{"formula": "GdGeSbO6", "sg": "P312", "xc": "derived from our DFT code (r²SCAN) and from harmonic phonons (PBEsol)", "volumetric heat capacity at 298 K (PBEsol, harmonic approximation) [MJ/(m³·K)]": 2.49}
{"formula": "Cu2NiMnO6", "sg": "R3", "xc": "derived from our DFT code (r²SCAN+U) and from harmonic phonons (PBEsol)", "volumetric heat capacity at 298 K (PBEsol, harmonic approximation) [MJ/(m³·K)]": 3.42}
{"formula": "NaCaScF6", "sg": "P3", "xc": "derived from our DFT code (r²SCAN) and from harmonic phonons (PBEsol)", "volumetric heat capacity at 298 K (PBEsol, harmonic approximation) [MJ/(m³·K)]": 3.19}
{"formula": "MgTcB4", "sg": "Immm", "xc": "derived from VASP (r²SCAN) and from harmonic phonons (PBEsol)", "volumetric heat capacity at 298 K (PBEsol, harmonic approximation) [MJ/(m³·K)]": 2.94}